Simulation summary

| Compound | Symmetry | experimental value | Functional | Remark | E_f [eV atom⁻¹] |
|---|---|---|---|---|---|
| GaAlPSb | No. 156 | - | HSE06 | doubtful: it includes the strain energy of another functional's geometry | -0.38 |
| Pb3Zn2Se2Te3 | No. 160 | - | PBEsol | - | -0.28 |
| RbSnH | No. 40 | - | PET-OMAD-S (machine-learned potential) | - | -0.22 |
| In2Au3Sb5 | R3m | - | PET-OMAD-S (machine-learned potential) | - | 0.13 |
| YAu3B2 | No. 191 | - | AM05 | doubtful: it includes the strain energy of another functional's geometry | 0.10 |
| AlLaPtAu | R3m | - | BEEF-vdW | - | -0.88 |
| CsAgS | No. 194 | - | LDA | - | -0.75 |
| Cu5In | No. 12 | - | rev-vdW-DF2 | doubtful: it includes the strain energy of another functional's geometry | 0.05 |
| Y4AgZn | No. 123 | - | SCAN+rVV10 | - | -0.26 |
| hafnium monosilicide (HfSi) | No. 63 | HfSi (Pnma): formation enthalpy = -142 kJ/mol (298 K) | LDA | - | -0.90 |
| Nb3B2 | No. 127 | - | r2SCAN | - | -0.72 |
| ZnPb2Br5Cl | No. 8 | - | PBEsol | - | -1.02 |
| YOsGe3 | No. 107 | - | PBEsol | - | -0.44 |
| tellurium dioxide (TeO2) | No. 41 | TeO2 (P41212): formation enthalpy = -77.1 kcal/mol (298 K) | r2SCAN+rVV10 | - | -0.86 |
| La2YMoO6 | P1 | - | HSE06 | not the ground state | -3.10 |
| PbCdSe2 | No. 129 | - | r2SCAN | - | -0.64 |
| MgCu2HfTe4 | No. 121 | - | PBEsol | - | -0.34 |
| TaW2CN2 | No. 38 | - | LAK | doubtful: it includes the strain energy of another functional's geometry | -0.38 |
| stannite Ag2CdSnS4 | - | Ag2CdSnS4 (phase not stated): formation enthalpy = -383.3 kJ/mol (298 K) | vdW-DF-cx | - | -0.44 |
| Pb2GeSSe2 | No. 44 | - | LDA | doubtful: it includes the strain energy of another functional's geometry | -0.40 |
| LiSrSb | P4/nmm | - | r2SCAN | - | -1.13 |
| Cs3K2AuSb2 | No. 166 | - | r2SCAN+D4 | - | -0.61 |
| NaAl2BiO6 | No. 146 | - | r2SCAN | - | -2.19 |
| PtAg2 | No. 63 | - | LDA | doubtful: it includes the strain energy of another functional's geometry | 0.06 |